According to r2SCAN+rVV10, a Ti atom occupying a vanadium lattice site (Ti_V) (6-fold site) in vanadium molybdenum boride (V3Mo3B4) [No. 5] (substitution level 1/9) has a DOS within ~0.4 eV of E_F of 0.398 states/eV per atom. At the DFT-PBEsol level, the V-Mo-Al compound V3Mo2Al [No. 123] shows an atomic volume of 14.1 Å³ per atom. According to r2SCAN+D3(BJ), CaMgP2TeSe5 [No. 1] has a ΔH_f of -0.81 eV atom⁻¹. According to HSE06+D3, a sheet of HBiSe2O6 [Cc] (2 layers) has a distance between the outermost atomic planes of 12.42 angstrom and a mean interlayer spacing ⟨d⟩ of 7.403 angstrom. According to HISS, the Fe-Ga-Al compound Fe3GaAl2 [No. 123] has a DOS within ~0.2 eV of E_F of 0.263 states/eV per atom, a spin polarisation in the vicinity of the Fermi level of -39.58 % and a largest single-site spin moment (m_max) of 2.536 μ_B. At the DFT (LDA) level, the (101) surface of Sc5Au4In [P4/mmm] (9.9 Å film) shows a work function φ of 3.94 eV. According to r2SCAN+rVV10, a sheet of TaMo3Se8 [Pm] (2 layers) has a work function φ of 5.54 eV. According to MACE-MPA-0 (machine-learned potential), an Au atom occupying a Pd lattice site (Au_Pd) in La-Pd-Ga-Al compound LaPdGa2Al4 [No. 123] (substitution level 1/4) has a substitution energy E_sub of 0.82 eV. At the DFT-HSE06 level, a neutral In vacancy (V_In) (next to 1 N) in In6NPSb4 [No. 25] (24-atom host supercell, chemical potentials taken from the elemental phases) (remark: doubtful: it includes the strain energy of another functional's geometry) shows a formation energy of 3.42 eV. According to DFT-HSE06, a (110)-oriented surface of Mn-Ru-Ni-Ga compound MnRuNiGa [No. 216] (4.1 Å thick layer) (remark: doubtful) has a work function φ of 4.16 eV. According to PBEsol+SOC, a Si atom occupying an As lattice site (Si_As) in uranium arsenide (UAs) [No. 221] (substitution level 1/16) has a DOS within ~0.4 eV of E_F of 2.236 states/eV per atom, a total magnetic moment per cell of 37.27 μ_B, a largest single-site spin moment (m_max) of 2.124 μ_B and a largest single-atom μ_orb (magnitude) of 1.769 μ_B. At the DFT-HSE06 level, yttrium indium selenide (Y4InSe3) [No. 139] shows an elastic stiffness c33 of 169.2 GPa, an elastic stiffness c44 of 28.39 GPa, a Poisson's ratio ν_H in the Hill approximation of 0.248, a longitudinal wave velocity of the polycrystalline aggregate of 4.692 km s⁻¹, a transverse elastic wave velocity in the polycrystal of 2.715 km s⁻¹ and a Debye temperature from elastic constants of 305.2 K. At the r2SCAN-L level, a Zn atom occupying a Si lattice site (Zn_Si) in hafnium silicide (Hf5Si3) [No. 193] (substitution level 1/12) shows a DOS within ~0.4 eV of E_F of 0.489 states/eV per atom. According to DFT (LDA), a neutral Zn vacancy (V_Zn) (site 1 of 2) in magnesium tin zinc oxide (MgSnZn2O4) [No. 8] (32-atom host supercell, chemical potentials taken from the elemental phases) (remark: doubtful: it includes the strain energy of another functional's geometry) has a formation energy of 1.94 eV. At the HSE12 level, a (001)-oriented surface of iron gold antimonide (FeAuSb4) [No. 14] (12.9 Å thick layer) (remark: doubtful: it includes the strain energy of another functional's geometry) shows a surface formation energy of 0.57 J m⁻². At the DFT-PBEsol level, a neutral Ag vacancy (V_Ag) in silver tantalum oxide (AgTaO3) [No. 167] (40-atom supercell) (remark: doubtful: the moment doesn't fit the electron count, so bands are partly filled on this k-mesh) shows a calculated widest DOS gap near the Fermi level E_F of 1.893 eV and a calculated HOMO-LUMO gap of 0.000 eV.